tetragonal aluminum molybdenum telluride (Al2MoTe4) (P422, No. 89) / r2SCAN+rVV10 / theoretical minimum direct band gap 1.31 eV
tetragonal Mn-Ni-Al compound MnNiAl2 (P4/mmm, No. 123) / r2SCAN meta-GGA / shear modulus of elasticity 77 GPa / Young's modulus of elasticity 188 GPa
orthorhombic CuGe2O5 (Pmma, No. 51) / r2SCAN meta-GGA / mass per unit volume 6.15 g cm⁻³ / decomposition energy (negative if stable) 63 meV atom⁻¹ / E_coh 4.73 eV per atom
tetragonal In2TeS4 (I4/m, No. 87) / r2SCAN+rVV10 / shear modulus of elasticity 18 GPa / Young's modulus of elasticity 45 GPa